| crystal | symmetry | system | theory | remark | result |
|---|---|---|---|---|---|
| anti-CdI2-type dititanium monoxide | - | $\mathrm{N_{O}}$, 1/9 substitution | SevenNet-l3i5 (machine-learned potential) | - | substitutional energy 2.15 eV |
| CmCl$_{3}$ | P6$_{3}$/m | (0001) surface plane, 6.2 Å thick film | optPBE-vdW | - | conduction band minimum below the vacuum level 4.51 eV |
| SrLa$_{3}$Ti$_{4}$O$_{12}$ (strontium lanthanum titanium oxide) | Pmm2 | $\mathrm{F_{O}}$ (site 2 of 6), 1/24 substitution | r²SCAN | - | lattice parameter along the a axis 5.565 Å; lattice parameter b 7.857 Å; lattice parameter c 5.602 Å; mean dopant–neighbour distance over the 2 closest atoms 2.122 Å; volume change per atom 0.770 % |
| Mn3Fe2Co2 | R3m | - | GGA-PBEsol | - | ΔE$_{f}$ 0.02 eV atom⁻¹ |
| avogadrite (potassium fluoborate) | - | (100) surface plane, 8.6 Å thick film | r²SCAN | - | VBM depth below vacuum 8.78 eV |
| FePd$_{9}$Ag$_{2}$ intermetallic | P4/mmm | neutral $\mathrm{H_{i}}$, supercell of 24 atoms | r²SCAN | - | density of electronic states g(E) within roughly 0.4 eV on either side of the Fermi level 0.762 states/eV per atom; spin polarization near the Fermi level -25.42 %; cell spin magnetic moment 10.92 μ_B; maximum atom-resolved spin moment 3.498 μ_B |
| Mn$_{3}$Ga$_{2}$Al$_{2}$ intermetallic | - | slab model of the (100) surface, about 8 Å thick, orientation given in the ordered crystal's axes, with tin in place of the outermost aluminum | GGA-PBEsol | - | E$_{vac}$ − E$_{F}$ 4.51 eV |
| Na$_{6}$Np$_{2}$O$_{7}$N | Cmmm | near pair | MACE-MPA-0+D3(BJ) (machine-learned potential) | - | pair association energy (negative favors association) -0.007 eV |
| Cs$_{2}$I$_{3}$BrF$_{2}$ | I4mm | - | PET-MAD-S 1.6 (machine-learned potential) | - | ΔE$_{f}$ -1.62 eV atom⁻¹ |
| AuCu2Zn | I4/mmm | (100) surface, 7.5 Å film | r2SCAN+SOC | - | surface energy γ 1.39 J m⁻² |
| Sn8Ge3Si5 | Pm | Ga substituting for Sn (site 2 of 8), 1 in 16 | HSE | - | density of electronic states g(E) within roughly 0.4 eV on either side of the Fermi level 0.090 states/eV per atom |
| In$_{3}$N$_{2}$P | Cc | neutral $\mathrm{O_{i}}$, supercell of 36 atoms | HISS | - | theoretical maximum gap around the Fermi energy 0.850 eV; theoretical energy gap between occupied and unoccupied states 0.850 eV |
| Zr$_{2}$WSi$_{2}$ (zirconium tungsten silicide) | P4/mbm | - | HSE | - | density of electronic states g(E) within roughly 0.2 eV on either side of the Fermi level 0.246 states/eV per atom |
| ilmenite-type zinc metasilicate | - | $\mathrm{Sn_{Si}}$, 25% Sn substitution | r2SCAN+D3(BJ)-ATM | - | theoretical maximum gap around the Fermi energy 3.850 eV; theoretical energy gap between occupied and unoccupied states 3.850 eV |
| CsHg2TlTe2Se2 | C2 | - | PET-MAD-S 1.6+D3(BJ) (machine-learned potential) | - | transverse elastic wave velocity in the polycrystal 1.051 km s⁻¹; Θ$_{D}$ (elastic) 104.1 K |
| Mn$_{7}$Fe intermetallic | Fm$\bar{3}$m | neutral $\mathrm{Fe_{Mn}}$ (next to 12 Mn), supercell of 32 atoms | r²SCAN | - | density of electronic states g(E) within roughly 0.4 eV on either side of the Fermi level 0.746 states/eV per atom; spin polarization near the Fermi level -55.86 %; maximum atom-resolved spin moment 3.818 μ_B |
| Fe4Co2SnSi | P-4m2 | - | PET-OMat-S (machine-learned potential) | - | elastic modulus C$_{44}$ 132.6 GPa; Poisson's ratio from the Hill-averaged bulk and shear moduli 0.309 |
| CaScHf2N4 | Imma | (110) surface, 11.4 Å film | HSE | - | density of electronic states g(E) within roughly 0.2 eV on either side of the Fermi level 0.102 states/eV per atom |
| Rh$_{4}$Pt$_{5}$Zn intermetallic | P4/mmm | (110) surface plane, 5.8 Å thick film | r²SCAN | - | density of electronic states g(E) within roughly 0.2 eV on either side of the Fermi level 1.475 states/eV per atom |
| Pt2AgGa | P4/mmm | Si substituting for Ga, 1 in 8 | PET-MAD-S 1.6 (machine-learned potential) | - | substitutional energy 0.16 eV |
| Ti2SnN | R3m | - | PET-MAD-S 1.6 (machine-learned potential) | without LO-TO splitting | highest optical phonon frequency at Γ 517 1/cm |
| Ag$_{2}$MnCr$_{2}$S$_{6}$ (silver manganese chromium sulfide) | C2/m | - | LDA+U | - | maximum atom-resolved spin moment 3.625 μ_B |
| Ta$_{2}$NbSb (tantalum niobium antimonide) | P4$_{2}$/mmc | neutral $\mathrm{Va_{Nb}}$, 32-atom supercell, elemental reference states | PET-MAD-S 1.6 (machine-learned potential) | - | formation energy 2.56 eV |
| Y$_{2}$PdSe (yttrium palladium selenide) | R$\bar{3}$m | (11$\bar{2}$0) surface plane, 3.9 Å thick film | GGA-PBEsol | - | surface energy γ 1.02 J m⁻² |